Computed values

MnP-type ZrTe (Pnma)
functional: OFR2
density of states within about 0.4 eV of the Fermi level: 0.469 states/eV per atom

Pb2Hg2AsP2Sb (C2, monoclinic)
functional: PET-MAD-S 1.6 (machine-learned potential)
formation energy: 0.15 eV per atom

RbBiOTe (R3m)
functional: DFT (r2SCAN)
remark: doubtful
hole mass (harmonic mean over directions): 0.281 m_e

AlNb2 (Fmmm, orthorhombic)
functional: r2SCAN+SOC
density of states within about 0.2 eV of the Fermi level: 0.731 states/eV per atom
mean Fermi velocity: 4.481 10⁵ m/s

BiZrY (I4/mmm, tetragonal)
functional: PET-OMAD-S (machine-learned potential)
volume: 25.6 Å³ per atom

Zn4LaBa (P6/mmm, hexagonal)
functional: PET-OMat-S (machine-learned potential)
formation energy: -0.30 eV per atom

PtMnZr (P4/nmm, tetragonal)
functional: AM05
remark: not the ground state
volume: 16.7 Å³ per atom

TiV2SiC4 (P3m1, trigonal), +1.5% uniaxial strain along [0001]
functional: DFT (r2SCAN)
density of states within about 0.2 eV of the Fermi level: 0.485 states/eV per atom
energy relative to the unstrained cell: 2.174 meV/atom
uniaxial stress, positive in tension: 3.907 GPa

ordered Sn0.125Ge0.625Si0.25 (R3m, rhombohedral)
functional: PET-MAD-S 1.6 (machine-learned potential)
lowest optical phonon at the zone centre (negative if imaginary): 47.89 cm⁻¹

In2Ge2Ga2TeSe5 (Amm2)
functional: PET-MAD-S 1.6 (machine-learned potential)
volume: 23.8 Å³ per atom

V2CSn (R-3m, rhombohedral)
functional: SevenNet-0 (machine-learned potential)
formation energy: -0.41 eV per atom

TiHfSe2Te2 (P2/m, monoclinic), +1% uniaxial strain along [010]
functional: HSE06+D3(BJ)
computed band gap: 0.00 eV

ScGeSe3 (Cmc2_1, orthorhombic), +1% biaxial strain in the (010) plane
functional: r2SCAN+rVV10
longest distance from Se to its first shell of neighbours: 3.049 Å
strain normal to the (010) plane: -0.805 %

InAu3 (P4/mmm, tetragonal)
functional: DFT (PBEsol)
remark: without LO-TO splitting
highest zone-center phonon: 160 cm⁻¹

Ga5PBi3Sb (R3m, rhombohedral)
functional: PET-OMAD-S (machine-learned potential)
formation energy: 0.00 eV per atom

ordered NdP0.5Sb0.5 (P4/mmm, tetragonal)
functional: DFT (PBEsol)
remark: not the ground state
magnetic moment: 1.51 μB per atom

Ga6CuCa (P4/mmm, tetragonal)
functional: optB86b-vdW
density of states within about 0.2 eV of the Fermi level: 0.206 states/eV per atom

InSc2N3 (P-3m1, trigonal)
functional: DFT (r2SCAN)
formation energy: -1.44 eV per atom

MgCd3Te4 (P3m1), +1% uniaxial strain along [1-100]
functional: RS-DDH
computed band gap: 1.88 eV

RbCsNa2SeS (Imm2)
functional: MACE-MPA-0 (machine-learned potential)
lowest optical phonon at the zone centre (negative if imaginary): 42.71 cm⁻¹

RuTiW4Ta4 (P-1, triclinic)
functional: DFT-LDA
remark: doubtful: it includes the strain energy of another functional's geometry
energy of mixing from Ta2W2Ru and Ta2W2Ti in the C2/m structure: -82.45 meV/atom

ScAu2Al (Fm-3m)
functional: DFT (PBEsol)
formation energy: -0.74 eV per atom

LaBiO2Te (I4mm), on the lattice of LaYO2Te
functional: sX-LDA
computed band gap: 1.44 eV

RuIr3 (I4/mmm)
functional: hybrid DFT (HSE06)
remark: doubtful: it includes the strain energy of another functional's geometry
formation energy: -0.02 eV per atom

ordered W0.75Mo0.25C (Amm2, orthorhombic)
functional: DFT-LDA
density of states within about 0.2 eV of the Fermi level: 0.168 states/eV per atom

CrAg3Te4 (P-43m)
functional: DFT (r2SCAN)
remark: without LO-TO splitting
highest zone-center phonon: 228 cm⁻¹

BiIn2Ca (C2/m, monoclinic)
functional: DFT (PBEsol)
density of states within about 0.4 eV of the Fermi level: 0.446 states/eV per atom

Zn4Mn (Im-3m, cubic)
functional: PET-OMat-S (machine-learned potential)
remark: not the ground state
volume: 19.1 Å³ per atom

BaIrPdO6 (P312), -0.8% biaxial strain in the (0001) plane
functional: DFT (PBEsol)
volume: 14.8 Å³ per atom

Ti2WNi (Fm-3m), +1.5% uniaxial strain along [001]
functional: EAM (force field)
energy relative to the unstrained cell: 0.582 meV/atom
uniaxial stress, positive in tension: 0.782 GPa

Ce3GaO (Pm-3m)
functional: MACE-MPA-0 (machine-learned potential)
volume: 22.8 Å³ per atom

HfSnS2Se2 (C2/m)
functional: rVV10
density of states within about 0.2 eV of the Fermi level: 0.235 states/eV per atom
shear modulus (Hill average): 17.70 GPa
Young's modulus (Hill average): 45.46 GPa
Poisson's ratio (Hill average): 0.284